DFT results

Q: What does PBEsol give for Nb1 O8 Ti1 V1 W1 (Pmmm)?
A: The DOS within ~0.4 eV of E_F is 0.521 states/eV per atom and the electron spin polarization in an energy window around E_F is 36.70 %.

Q: What does r2SCAN give for Hf1 Nb2 (P-3m1)?
A: The DOS within ~0.4 eV of E_F is 1.383 states/eV per atom.

Task: estimate the PBE result for substitutional As on the Si site (As_Si) in palladium monosilicide (P2_13) (1 out of 16).
Answer: DOS within ~0.4 eV of E_F 0.384 states/eV per atom

Q: What does PBE+D3(BJ) give for a neutral Mo-on-Ta antisite defect (Mo_Ta) in Mo1 S3 Se1 Ta1 (P3m1) (24-site supercell) (remark: doubtful)?
A: The DOS within ~0.4 eV of E_F is 0.297 states/eV per atom.